{"compound": "Sr2NiCuSb2", "space_group": "P-6m2", "system": "+2.4% biaxial strain in the (0001) plane, other dimensions held", "method": "r2SCAN", "⟨d_NN⟩ [angstrom]": 2.883, "shortest bond length from Cu to its first coordination sphere [angstrom]": 2.605, "maximum first-shell bond length around copper [angstrom]": 2.605}
{"compound": "AuLa2LiO2Te2", "space_group": "P-4m2", "system": "in the unit cell of LiLa2AuO2Se2", "method": "r2SCAN", "⟨d_NN⟩ [angstrom]": 2.538, "avg. NN distance at the Te site (4 neighbors) [angstrom]": 2.708}
{"compound": "HfTa2", "space_group": "P-6m2", "system": "on the lattice of HfZr2", "method": "r2SCAN", "⟨d_NN⟩ [angstrom]": 2.979, "first-shell ⟨d⟩ at the Ta site [angstrom]": 3.224}
{"compound": "CdSb2", "space_group": "I4_122", "system": "(110)-plane biaxial strain: +1.5%, cell clamped out of plane", "method": "r2SCAN", "⟨d_NN⟩ [angstrom]": 2.875, "shortest bond length from Cd to its first coordination sphere [angstrom]": 2.946, "maximum first-shell bond length around cadmium [angstrom]": 2.957}
{"compound": "TaLi3O4", "space_group": "C2/m", "system": "(001)-plane biaxial strain: +2%, cell clamped out of plane", "method": "r2SCAN", "⟨d_NN⟩ [angstrom]": 1.996, "shortest bond length from O to its first coordination sphere [angstrom]": 1.941, "maximum first-shell bond length around oxygen [angstrom]": 2.459}
{"compound": "AuNi2La3", "space_group": "P4/mmm", "system": "in the unit cell of Y3Ni2Au", "method": "PBEsol", "⟨d_NN⟩ [angstrom]": 2.919, "avg. NN distance at the La site (14 neighbors) [angstrom]": 3.152}
{"compound": "SnNa2F6", "space_group": "P-31m", "system": "in the unit cell of Na2TiF6", "method": "r2SCAN", "⟨d_NN⟩ [angstrom]": 2.025, "avg. NN distance at the Sn site (6 neighbors) [angstrom]": 1.969}
{"compound": "Ni3Ti3GeSi2", "space_group": "P-62m", "system": "in the unit cell of Ti3Pd3GeSi2", "method": "r2SCAN", "⟨d_NN⟩ [angstrom]": 2.512, "avg. NN distance at the Ni site (12 neighbors) [angstrom]": 2.792}
{"compound": "ordered SnS0.25Se0.5Te0.25", "space_group": "C2/m", "system": "in the unit cell of Pb4SSe2Te", "method": "r2SCAN", "⟨d_NN⟩ [angstrom]": 2.996, "avg. NN distance at the Sn site (6 neighbors) [angstrom]": 3.111}
{"compound": "CuIr2Ag", "space_group": "P4/mmm", "system": "in the unit cell of RuIr2Cu", "method": "r2SCAN", "⟨d_NN⟩ [angstrom]": 2.574, "avg. NN distance at the Ag site (12 neighbors) [angstrom]": 2.753}
{"compound": "Ta2V3Cr", "space_group": "R-3m", "system": "on the lattice of Zr2V3Cr", "method": "r2SCAN", "⟨d_NN⟩ [angstrom]": 2.621, "avg. NN distance at the Ta site (16 neighbors) [angstrom]": 3.060}
{"compound": "Al3PAs2", "space_group": "P6_3mc", "system": "in the unit cell of Ga3PAs2", "method": "r2SCAN", "⟨d_NN⟩ [angstrom]": 2.408, "avg. NN distance at the Al site (4 neighbors) [angstrom]": 2.423}
{"compound": "MoVSi2C4", "space_group": "P3m1", "system": "in the unit cell of WMoSi2C4", "method": "PBEsol", "⟨d_NN⟩ [angstrom]": 1.920, "avg. NN distance at the V site (4 neighbors) [angstrom]": 1.952}
{"compound": "ordered BeCd0.5Zn1.5Te3", "space_group": "P3m1", "system": "+1.5% [1-100]/[11-20] shear strain", "method": "r2SCAN", "⟨d_NN⟩ [angstrom]": 2.569, "shortest bond length from Zn to its first coordination sphere [angstrom]": 2.624, "maximum first-shell bond length around zinc [angstrom]": 2.639}
{"compound": "Al2Sc4CN", "space_group": "P-3m1", "system": "in the unit cell of Sc4Ga2CN", "method": "PBEsol", "⟨d_NN⟩ [angstrom]": 2.408, "avg. NN distance at the Al site (12 neighbors) [angstrom]": 3.114}
{"compound": "ordered Zr0.5Ti0.5VSi", "space_group": "P4mm", "system": "in the unit cell of ZrTiTa2Si2", "method": "r2SCAN", "⟨d_NN⟩ [angstrom]": 2.670, "avg. NN distance at the V site (8 neighbors) [angstrom]": 2.645}
{"compound": "BaTiO3", "space_group": "R-3", "system": "on the lattice of BaZrO3", "method": "r2SCAN", "⟨d_NN⟩ [angstrom]": 2.028, "avg. NN distance at the Ti site (6 neighbors) [angstrom]": 2.096}
{"compound": "Ir3CoSb4Te4", "space_group": "R3", "system": "(0001)-plane biaxial strain: +2.4%, cell clamped out of plane", "method": "HSE06", "⟨d_NN⟩ [angstrom]": 2.663, "shortest bond length from Te to its first coordination sphere [angstrom]": 2.656, "maximum first-shell bond length around tellurium [angstrom]": 2.835}
{"compound": "ordered In0.25Al0.75N", "space_group": "Amm2", "system": "(001)-plane biaxial strain: +3%, cell clamped out of plane", "method": "r2SCAN", "⟨d_NN⟩ [angstrom]": 1.954, "shortest bond length from N to its first coordination sphere [angstrom]": 1.887, "maximum first-shell bond length around nitrogen [angstrom]": 2.152}
{"compound": "AuScSr2O6", "space_group": "Fm-3m", "system": "in the unit cell of Ba2ScAuO6", "method": "r2SCAN", "⟨d_NN⟩ [angstrom]": 2.190, "avg. NN distance at the Sr site (12 neighbors) [angstrom]": 2.895}
{"compound": "SrAgF4", "space_group": "I4/mcm", "system": "on the lattice of CaAgF4", "method": "r2SCAN", "⟨d_NN⟩ [angstrom]": 2.123, "avg. NN distance at the Sr site (8 neighbors) [angstrom]": 2.397}
{"compound": "TiTaNi2Al4", "space_group": "Pmm2", "system": "-3% uniaxial strain along [001], other dimensions held", "method": "r2SCAN", "⟨d_NN⟩ [angstrom]": 2.515, "shortest bond length from Ni to its first coordination sphere [angstrom]": 2.396, "maximum first-shell bond length around nickel [angstrom]": 2.888}
{"compound": "Cu2MgBa", "space_group": "R-3m", "system": "in the unit cell of BaMgAu2", "method": "r2SCAN", "⟨d_NN⟩ [angstrom]": 2.836, "avg. NN distance at the Cu site (10 neighbors) [angstrom]": 3.079}
{"compound": "TiMoN", "space_group": "P4/nmm", "system": "on the lattice of HfMoN", "method": "r2SCAN", "⟨d_NN⟩ [angstrom]": 2.101, "avg. NN distance at the Ti site (5 neighbors) [angstrom]": 2.213}
{"compound": "trigonal AgC2N3", "space_group": "P3_121", "system": "+2.25% [0001]/[11-20] shear strain", "method": "r2SCAN", "⟨d_NN⟩ [angstrom]": 1.334, "shortest bond length from Ag to its first coordination sphere [angstrom]": 2.052, "maximum first-shell bond length around silver [angstrom]": 2.056}
{"compound": "cinnabar (HgS)", "system": "(11-20)-plane biaxial strain: +1.6%, cell clamped out of plane", "method": "r²SCAN+D3(BJ)", "⟨d_NN⟩ [angstrom]": 2.375, "shortest bond length from S to its first coordination sphere [angstrom]": 2.375, "maximum first-shell bond length around sulfur [angstrom]": 2.376}
{"compound": "GaSb3As4", "space_group": "P-3m1", "system": "in the unit cell of GaAl3As4", "method": "PBEsol", "⟨d_NN⟩ [angstrom]": 2.609, "avg. NN distance at the Sb site (6 neighbors) [angstrom]": 2.682}
{"compound": "Ni5SiAs", "space_group": "P4/mmm", "system": "on the lattice of Ni5GaAs", "method": "r2SCAN", "⟨d_NN⟩ [angstrom]": 2.391, "avg. NN distance at the Si site (12 neighbors) [angstrom]": 2.486}
{"compound": "SnZnAgRu", "space_group": "F-43m", "system": "in the unit cell of RuRhZnSn", "method": "r2SCAN", "⟨d_NN⟩ [angstrom]": 2.683, "avg. NN distance at the Ag site (8 neighbors) [angstrom]": 2.683}
{"compound": "Co2IrNb", "space_group": "P4/mmm", "system": "(110)-plane biaxial strain: +1.6%, cell clamped out of plane", "method": "r2SCAN", "⟨d_NN⟩ [angstrom]": 2.636, "shortest bond length from Ir to its first coordination sphere [angstrom]": 2.636, "maximum first-shell bond length around iridium [angstrom]": 2.678}
{"compound": "rock-salt ZrC", "space_group": "Fm-3m", "system": "+3% biaxial strain in the (110) plane, other dimensions held", "method": "r2SCAN", "⟨d_NN⟩ [angstrom]": 2.391, "shortest bond length from C to its first coordination sphere [angstrom]": 2.391, "maximum first-shell bond length around carbon [angstrom]": 2.426}
{"compound": "V4GaSn", "space_group": "P4/mmm", "system": "on the lattice of V4GaGe", "method": "r2SCAN", "⟨d_NN⟩ [angstrom]": 2.553, "avg. NN distance at the Sn site (10 neighbors) [angstrom]": 2.717}